Calculated properties

| crystal | symmetry | case | method | remark | result |
|---|---|---|---|---|---|
| Hf2TiCrN4 | I-4m2 | (100) surface, 10.9 Å film | r²SCAN+rVV10 | doubtful: it includes the strain energy of another functional's geometry | surface energy 1.66 J m⁻² |
| InSbSeTe₂ | R3m, #160 | 2D form, 1 monolayer | PET-OMAD-S+D3(BJ) (machine-learned potential) | - | cleavage energy E_cl 0.74 J m⁻² |
| Hf2NiGe2 | C2/m | (010) surface, 7.8 Å film | DFT-PBEsol | - | density of states within about 0.2 eV of the Fermi energy 0.780 states/eV per atom |
| K2CdP2O7 | C2/c | S substituting for O (site 3 of 4), 1 in 14 | DFT-PBEsol | - | energy of substitution 3.30 eV |
| CaGe₂PdPt(100) surface | I4̄m2, #119 | d_slab = 8.6 Å | DFT-r2SCAN | - | surface energy 0.99 J m⁻² |
| AsNaO₄Zn | I4̄, #82 | - | SevenNet-l3i5 (machine-learned potential) | - | elastic tensor component C44 26.63 GPa; Poisson's ratio (Voigt–Reuss–Hill average) 0.306; longitudinal sound velocity v_l (polycrystalline) 4.094 km/s; polycrystalline transverse sound velocity 2.163 km/s; θ_D from elastic constants 290.3 K |
| PdZn₃(111) surface | Pm3̄m, #221 | d_slab = 4.4 Å | PET-OMat-S (machine-learned potential) | - | surface energy 0.77 J m⁻² |
| InSn₃ | I4/mmm, #139 | Cd(In), 1/9 substitution | DFT-r2SCAN | - | density of states within about 0.4 eV of the Fermi energy 0.503 states/eV per atom |
| Al₂Ir₃Mn | P3̄m1, #164 | - | DFT-r2SCAN | - | enthalpy of formation -0.86 eV/atom |
| LiAlSe2 | Pna21 | neutral Al vacancy, 32-atom cell | DFT-HSE06 | - | mean outward relaxation of the nearest neighbours around the defect -0.337 angstrom; largest displacement of a host atom 0.851 angstrom |
| SbSc₂Te | R3̄m, #166 | - | DFT (LDA) | - | density of states within about 0.2 eV of the Fermi energy 0.548 states/eV per atom; average Fermi velocity 4.654 10⁵ m/s |
| Hg₂SeTe₅Zn₄ | Cm, #8 | neutral Te(Hg) (next to 2 Se and 2 Te), 36-atom host supercell | DFT-r2SCAN | - | mean outward relaxation of the nearest neighbours around the defect 0.172 angstrom; largest displacement of a host atom 0.437 angstrom |